Simulation summary

| crystal | space group | case | experimental value | functional | remark | result |
|---|---|---|---|---|---|---|
| Mg2Hg2S3Se | R3m, no. 160 | - | - | hybrid DFT (HSE06) | - | calculated band gap 1.39 eV |
| BaCaMg4As4 | Cmmm, no. 65 | - | - | DFT (PBEsol) | - | median energy of the optical transitions 3.119 eV |
| ordered GaAs0.4P0.6 | I-4m2, no. 119 | - | - | DFT (r2SCAN) | - | volume 21.2 Å³/atom |
| ordered Ga0.5Al0.5As | Cm, no. 8 | - | - | DFT (r2SCAN) | - | mean distance from the As site to its 4 nearest neighbours 2.457 Å |
| Ti3SiB | Cmcm | - | - | SevenNet-l3i5 (machine-learned potential) | - | bulk modulus 134 GPa |
| Au3AsO6 | Cmmm, no. 65 | - | - | DFT (r2SCAN) | - | density 9.775 g/cm³; mean distance to the nearest neighbour 2.061 Å; lattice constant a 7.009 Å; lattice constant b 10.33 Å; lattice constant c 3.575 Å; mean distance from the As site to its 8 nearest neighbours 2.354 Å |
| BeCu2I4 | I-42m, no. 121 | - | - | MS0 | - | volume 29.4 Å³/atom |
| Ruddlesden-Popper Ba2ZrO4 | I4/mmm, no. 139 | uniaxial strain ε = +3% along [001] | - | PET-MAD-S 1.6 (machine-learned potential) | - | energy relative to the unstrained cell 7.024 meV/atom; uniaxial stress, positive in tension 4.260 GPa |
| Ga5NPAs3 | P1, no. 1 | P1 ordering, 40% unlike pairs | - | PET-OMat-S (machine-learned potential) | - | formation energy -0.27 eV/atom |
| Rh2CoNiAl4 | P4mm, no. 99 | - | - | DFT (PBEsol) | - | magnetic moment 0.04 μB/atom |
| Al4SnGeTe2 | I-4, no. 82 | - | - | DFT (r2SCAN) | - | electron effective mass 0.22 m_e |
| BaSiF6 | R-3, no. 148 | in the SrSiF6 lattice | - | optPBE-vdW | - | calculated smallest direct gap 7.794 eV |
| WFeIr2 | P4/mmm, no. 123 | - | - | hybrid DFT (HSE06) | - | volume 13.4 Å³/atom |
| SrVB4 | P6/mmm, no. 191 | - | - | TPSS | - | density of states within about 0.2 eV of the Fermi level 0.367 states/eV per atom |
| Ti2SiSbTe2 | P-4m2, no. 115 | - | - | rVV10 | - | density of states within about 0.2 eV of the Fermi level 0.458 states/eV per atom; shear modulus (Hill average) 43.14 GPa; Young's modulus (Hill average) 109.4 GPa; elastic constant C11 126.4 GPa; elastic constant C12 67.66 GPa; elastic constant C13 53.40 GPa |
| BaLaFeO4 | I4mm | - | - | MS-PBEl | - | density of states within about 0.2 eV of the Fermi level 0.177 states/eV per atom; spin polarisation near the Fermi level -61.72 %; largest spin moment on one atom 3.813 μB |
| FePd | Pm-3m, no. 221 | - | FePd (CuAu type, P4/mmm): ordered moment = 2.9 μB (for Fe, ordered state) | DFT (r2SCAN) | not the ground state | density of states within about 0.2 eV of the Fermi level 1.024 states/eV per atom; mean Fermi velocity 3.378 10⁵ m/s; spin polarisation near the Fermi level -78.56 %; largest spin moment on one atom 3.263 μB |
| Mg4La4Al3CdIn4 | P-43m, no. 215 | - | - | hybrid DFT (HSE06) | - | formation energy -0.34 eV/atom |
| LiAgPb2Cl6 | R3, no. 146 | - | - | DFT (r2SCAN) | - | median energy of the optical transitions 7.388 eV |
| Ti2RuCoSb2 | R3m, no. 160 | - | - | BEEF-vdW | - | formation energy -0.48 eV/atom |
| Zr2OsCo | R-3m | - | - | PBEsol+DMFT | not the ground state | largest lasting moment of a d shell in the paramagnet 0.809 μB; largest instantaneous moment of a d shell 1.578 μB; mass enhancement of the quasiparticles 2.262 |
| V2Fe | P-3m1, no. 164 | - | - | r²SCAN-L | - | density of states within about 0.2 eV of the Fermi level 0.523 states/eV per atom |
| AgMnS2 | P63/mmc | on the lattice of AgNiS2 | - | DFT (PBEsol) | - | mean distance to the nearest neighbour 2.284 Å; mean distance from the Mn site to its 6 nearest neighbours 2.276 Å |
| N | Cmcm | at 3 GPa | - | rev-vdW-DF2 | - | hole mass (harmonic mean over directions) 3.273 m_e |
| Rb3SbO4 | Imm2, no. 44 | - | - | SevenNet-l3i5+D3(BJ) (machine-learned potential) | - | formation energy -1.58 eV/atom |
| Cs4Ag2PBi | Amm2, no. 38 | - | - | DFT (PBEsol) | - | hole mass (harmonic mean over directions) 1.012 m_e; median energy of the optical transitions 2.946 eV |
| KLaSn2O6 | P4/mmm, no. 123 | uniaxial strain ε = -1.2% along [100] | - | SCAN | - | electron effective mass 0.24 m_e |
| C16H11IO | P1, no. 1 | - | - | r²SCAN+rVV10 | - | formation energy -0.07 eV/atom |
| In2AlPSb2 | F222, no. 22 | - | - | PET-OMAD-S (machine-learned potential) | - | volume 23.2 Å³/atom |
| Ti5Te4 | I4/m, no. 87 | pressure: 1.5 GPa | - | DFT (LDA) | - | density of states within about 0.2 eV of the Fermi level 0.690 states/eV per atom |
| Zr6MnSn2 | P-62m | at 4 GPa | - | PET-OMat-S (machine-learned potential) | - | volume 20.8 Å³/atom |
| BaZrNi2Sb2 | R3m | - | - | DFT (LDA) | - | density of states within about 0.2 eV of the Fermi level 0.349 states/eV per atom |